Computed values

Crystal & Symmetry & Case & Theory & Remark & Result \\
\hline
methyl-terminated amorphous SiO2 with residual OH (2.8 Si-CH3 and 1.4 OH per nm²), a model of SiOCH & - & inhibitor layer of butylphosphonic acid (bound by BuPO3H2 + OH* → PC4H10O3* + H2O), slab cell with a surface area of 1.45 nm² & rev-vdW-DF2//r2SCAN+rVV10 & r2SCAN+rVV10 missed its lab check on layers' densities and losses; another form might fill its gaps; one patch of a glass that a learned potential made; the slab may have a lower form & saturation coverage, until sites run out or further molecules gain over 0.6 eV less than the first 0.7 molecules per nm² \\
gas-phase electron-impact dissociative ionization e + CHClBr2 → CClBr2⁺ + H + 2e & - & - & r2SCAN-D4//ωB97X-D3(BJ) & - & thermodynamic threshold energy at 0 K 11.58 eV \\
a 4-layer stack of MoS2 in AbA BcB CbC AcA stacking & - & sites lettered from the bottom, anions in capitals & LDA & not checked against measurements & interlayer gap d between layers 1 and 2 from the bottom, measured between facing atomic planes 2.893 Å; interlayer gap d between layers 2 and 3 from the bottom, measured between facing atomic planes 2.929 Å; interlayer gap d between layers 3 and 4 from the bottom, measured between facing atomic planes 2.893 Å \\
the gas-phase dissociative ionization e⁻ + Mo(Me-amd) → Mo⁺ + Me-amd + 2 e⁻ & - & Me-amd: N,N'-dimethylacetamidinato & r2SCAN-D4//ωB97X-D3(BJ) & not checked against measurements & thermodynamic threshold energy at 0 K 9.96 eV \\
bare β-Si3N4 (0001) surface & - & Si atom (in C3H9Si; bonded to 3 C, and to N of the surface) of the adsorbed product of the step SiMe3(NMe2) → SiMe3* + NMe2*, surface coverage 0.67 nm⁻² & PBEsol ΔSCF on r2SCAN+rVV10 geometries & not checked against measurements; the surface is metastable, as it has a lower form; the product may have lower forms & Si 2p3/2 BE shift relative to gas-phase TMSDMA (Si bonded to N and 3 C) 0.76 eV \\
O-deficient orthorhombic Pca2_1 HfO2 with uncompensated vacancies on 1.56% of the O sites & - & (111) film at 0% biaxial strain, Hf32O63 cell, uniform polarization reversal with the polar and spacer layers swapping roles & r2SCAN & not checked against measurements; another path to the same state is lower & energy barrier for polarization reversal 75.1 meV per formula unit \\
monoclinic (P21/c) Hf0.75Zr0.25O2 with uncompensated vacancies on 3.12% of the O sites & - & stress-free, one quasi-random Hf24Zr8O62 cell & PBEsol & not checked against measurements & energy relative to the polar orthorhombic Pca2_1 phase -47.0 meV per formula unit \\
polar orthorhombic (Pca21) Hf0.5Zr0.5O2 with La on 6.25% of the cation sites and compensating vacancies on 1.56% of the O sites & - & 0% biaxial strain relative to the polar phase's (111) plane, lowest-energy orientation for this phase, one Hf15Zr15La2O63 SQS cell & LDA & not checked against measurements & relative energy (polar Pca2_1 film = 0) 0.0 meV per formula unit \\
tetragonal lead titanium oxide & No. 99 & Co_{i}, under the most favourable growth conditions for the dopant, Δμ_Co = 0 eV relative to the elemental phase & r2SCAN with HSE06 band edges & a lower state may be missing; an unsure finite-size correction; not checked against measurements & formation energy at the VBM for charge state +5 -1.90 eV \\
Sc4Rh7Ge6 & Im-3m & r2SCAN structure & r2SCAN & - & average Fermi velocity 3.56 ×10⁵ m/s \\
one Cu atom filling a monovacancy 1.8 Å beneath the Ir(100) surface & - & - & rev-vdW-DF2 & the real surface reconstructs, unlike this one & height of the copper atom over the uppermost atoms of the pristine surface -1.92 Å; off-site displacement of Cu 0.10 Å; minimum Cu–Ir interatomic distance 2.66 Å; partial charge on Cu from Bader analysis 0.36 e; largest atomic displacement in the host lattice 0.06 Å \\
diamond cubic silicon & No. 227 & N_{i}, total magnetic moment 0 μB for q = +1 and 1 μB for q = 0 & HISS & such values missed their lab check & vertical emission energy for radiative electron capture at charge state +1 0.65 eV; E_abs for electron photoemission to the conduction band from q = 0 (vertical) 0.94 eV; vertical transition energy for radiative hole capture, initial charge state 0 0.48 eV; E_abs for hole photoemission to the valence band from q = +1 (vertical) 0.77 eV \\
the gas-phase ion-pair formation e⁻ + GeCl(OMe) → GeCl⁺ + OCH3⁻ + e⁻ & - & - & CCSD(T)//ωB97X-D3(BJ) & not checked against measurements & thermodynamic threshold energy at 0 K 9.83 eV \\
(Li, Ta)-codoped w-GaN with Li on 8.33% and Ta on 8.33% of cation sites & - & fully relaxed, single Ga40Li4Ta4N48 SQS & r2SCAN+rVV10 & not checked against measurements & stiffened longitudinal acoustic velocity along c 6.85 km s⁻¹ \\
pair of neutral As and Bi atoms in vacuum & - & pair energy minus the sum of the isolated-atom energies, lowest state found & scalar-relativistic Hartree-Fock & not checked against measurements; lacks spin-orbit coupling, which matters here & interaction energy at a separation of 1.1 Å 154.4 eV; interaction energy at a separation of 1.2 Å 100.5 eV; interaction energy at a separation of 1.3 Å 66.39 eV; interaction energy at a separation of 1.4 Å 44.12 eV; interaction energy at a separation of 1.5 Å 29.23 eV; interaction energy at a separation of 1.6 Å 19.11 eV \\
reaction Mo((CH3)3CNH)((CH3)3CN)(NH)* → Mo((CH3)3CNH2)((CH3)3CN)N* on Mo/N-terminated β-Mo2N(001) & - & - & RPBE//rev-vdW-DF2 & this method puts whole depositions too far uphill & ΔrE for separately adsorbed species 0.36 eV \\
Σ41 (443)[1-10] symmetric tilt grain boundary in bcc W & - & - & PBEsol + Landauer transport & the same calculation in r2SCAN missed its lab check & resistance-area product 1.52 fΩ m²; R̄ 58.4 %; Landauer G/A 0.3853 ×10¹⁵ S/m² \\
wet chemical oxidation of the In-Sb bond in InSb (cluster model InCl2(H2O)-SbH2) by aqueous Br2 & - & etchant conc. 1 M, single-step oxidation, 3 added explicit H₂O & PBE0-D3(BJ)/SMD//B3LYP-D4 & this method missed its lab check; includes the metal's uptake of water; the metal may hold too few waters & Gibbs free energy of the reactant complex relative to the separated reactants at 25 °C 4.5 kJ/mol; free energy of the product complex with respect to the isolated reactants at 25 °C -217.5 kJ/mol \\
H3PO4-assisted reaction of H2O with SiH(SiH3)2-H (Si cluster model) that breaks the Si–H bond in aqueous solution & - & 1 M etchant, +3 explicit H2O, direct reaction, no adduct formed & r2SCAN-D4/SMD//B3LYP-D4 & this method missed its lab check & Gibbs free energy of the reactant complex relative to the separated reactants at 25 °C 26.9 kJ/mol; ΔG(separated reactants → TS) at 25 °C for Si–H rupture accompanied by Si–O formation and 4 H transfers 115.2 kJ/mol; free energy of the product complex with respect to the isolated reactants at 25 °C -15.4 kJ/mol \\
reaction Ti(N(CH3)2)* → Ti(CH3NCH2)* + H* on Si/Ti-terminated Ti5Si3(0001) & - & - & RPBE//rev-vdW-DF2 & this method puts whole depositions too far uphill; the program warned about an electronic state; its magnetic state may differ from rev-vdW-DF2's & ΔrE for separately adsorbed species -1.38 eV \\
Pca21-phase ZrO2 with calcium on 3.12% of its cation sites, 1.56% of its O sites vacant to compensate and a further 1.56% vacant without compensation & - & fully relaxed, single Zr31CaO62 SQS & HSE06 & not checked against measurements & ⟨ε^S⟩, static relative permittivity 25.2; average ion-clamped dielectric constant ε∞ 4.78; clamped static relative permittivity along a (long axis) 21.1; clamped static relative permittivity along b 26.3; static dielectric constant along the polar c axis at fixed strain 28.2 \\
MoO2Cl* → MoOCl* + O* on Mo(111) & - & - & rev-vdW-DF2 & this method missed its lab check & Ea from the adsorbed reactant 0.93 eV \\
uncovered Pt(111) substrate & - & one impact of a neutral 6.8 eV Xe atom, 30° off normal, 0 K slab, initial line of flight 0.85 and 1.93 Å from two Pt atoms of the top layer, depth z positive into the slab from the outermost host atom & r2SCAN molecular dynamics & one trajectory, not a mean & potential energy change ΔV at 160.5 fs along the trajectory 2.68 eV; potential energy change ΔV at 196.5 fs along the trajectory 2.42 eV; potential energy change ΔV at 232.5 fs along the trajectory 2.85 eV; potential energy change ΔV at 268.5 fs along the trajectory 2.68 eV; potential energy change ΔV at 304.5 fs along the trajectory 2.24 eV; potential energy change ΔV at 346.5 fs along the trajectory 1.59 eV \\
palladium silicide & No. 189 & (10-11) surface plane, outer planes as cut: Pd/Pd/Pd/Pd at depths of 0.0/0.5/0.8/1.1 Å & RPBE//rev-vdW-DF2 & not checked against measurements & surface energy γ (at mid-range chemical potentials) 1.57 J/m2 \\